DFT results

| formula | symmetry | theory | resistivity times mean free path along worst axis [×10⁻¹⁶ Ω m²] |
|---|---|---|---|
| Zr<sub>4</sub>Ni | P-1 | r²SCAN | 26.3 |
| CaAuZn<sub>2</sub>Al | Imm2 | r²SCAN | 13.0 |
| Ba<sub>4</sub>Pd<sub>2</sub>Bi<sub>5</sub> | P2/m | r2SCAN+rVV10 | 70.0 |
| Sc<sub>6</sub>PS<sub>2</sub> | C2/m | r²SCAN | 34.1 |